First-principles data

| Crystal | Case | Theory | Remark | F binding energy, positive when bound, referenced to 2 separate F_i 3.7 Å into a-Al2O3, E_F at the VBM of a-InGaZn4O7 [eV] | Energy gained by binding 2 separate interstitial F atoms from 3.7 Å into a-Al2O3 (positive if bound), E_F at the middle of the a-InGaZn4O7 band gap [eV] | Binding energy (positive if bound) relative to 2 separate atoms of interstitial F 3.7 Å into the amorphous Al2O3, Fermi level at the CBM of amorphous InGaZn4O7 [eV] |
|---|---|---|---|---|---|---|
| O vacancy decorated with 2 F atoms near the amorphous Al2O3/amorphous InGaZn4O7 interface | 0.7 Å from interface 1 on the amorphous Al2O3 side | HSE06 | one site in one model; includes a wider rearrangement of the stack; a lower structure may be missing; not checked against measurements | 0.77 | 1.91 | 1.91 |